Calculated properties

(22-1)-oriented MoHgTl6P8O16F16 surface (C2/m)
functional: r2SCAN+rVV10
remark: perhaps lowered by a distortion
surface energy per unit area: 0.22 J m⁻²

In3Ni8MgN2 (P2/m)
functional: revTPSS
volume: 12.1 Å3/atom